Crystal & Space group & Case & Method & Remark & Result \\
\hline
monoclinic hafnia & - & sulfur replacing oxygen (SO), O site with Hf coordination number 3 and average bond distance 2.08 Å, supercell moment 0 μB for charge 0, 1 μB for charge -1 & r²SCAN & one charge would lose its carrier to a band & generalized coordinate change ΔQ, charge states 0/-1 1.30 amu^½ Å; maximum displacement of any atom between the q = 0 and q = -1 geometries 0.10 Å \\
β-silicon nitride & - & hydrogen–oxygen complex ($\mathrm{H_{i}}$–$\mathrm{O_{i}}$), total spin moment of 1 μB in the -2 charge state and 0 μB in the -3 charge state, with a metastable structure in the -3 charge state & HISS & one charge is never the lowest (negative U); the pair isn't bound at some charges & generalized coordinate change ΔQ, charge states -2/-3 2.62 amu^½ Å; maximum displacement of any atom between the q = -2 and q = -3 geometries 0.25 Å \\
α-quartz SiO2 & P3221 & vacancy of Si, net spin 1 μB at charge -3 and 0 μB at charge -4, in a metastable form at charge -3 & r²SCAN & an unsure charge correction; less sure for a partly filled level & generalized coordinate change ΔQ, charge states -3/-4 1.41 amu^½ Å; maximum displacement of any atom between the q = -3 and q = -4 geometries 0.11 Å \\
4H-SiC & P63mc & interstitial Fe, net spin 3 μB at charge +1 and 2 μB at charge 0, in a metastable form at charge +1 & r²SCAN & - & generalized coordinate change ΔQ, charge states +1/0 0.78 amu^½ Å; maximum displacement of any atom between the q = +1 and q = 0 geometries 0.06 Å \\
silicon & - & vacancy–vacancy complex (VSi–VSi), N↑ − N↓ equivalent to 1 μB at q = +1 and 0 μB at q = 0 & HISS & may be a broken-symmetry spin state & generalized coordinate change ΔQ, charge states +1/0 1.81 amu^½ Å; maximum displacement of any atom between the q = +1 and q = 0 geometries 0.23 Å \\
wurtzite GaN & P63mc & Si on Ga's site next to a vacancy of N, net spin 1 μB at charge +3 and 0 μB at charge +2, in a metastable form at charge +3 & DD-r2SCAN & one charge is never the lowest (negative U); the pair isn't bound at some charges & generalized coordinate change ΔQ, charge states +3/+2 2.98 amu^½ Å; maximum displacement of any atom between the q = +3 and q = +2 geometries 0.24 Å \\